First-principles data

α-cristobalite SiO<sub>2</sub>(101) slab bearing 4.9 single silanols (≡Si-OH) per square nanometer of surface, band of the O-H stretch of OH bonded to Hf (the 3rd highest in wavenumber of 3 such; one mode per cell) at the reacting site before the step Hf-O-H* + InMe3 → Hf-O-InMe2* + CH4 (earlier: HfCl4 binds at O-H and loses Cl as HCl, then H2O replaces the grafted group's Cl with OH, releasing HCl (three times)), in-plane cell area of 1.6 nm²; r2SCAN+rVV10; d<sub>avg</sub> of the bonds involved in the stretching mode 0.962 Å; Cartesian IFC between the bonded atoms in the bond direction 49.6 eV/Å²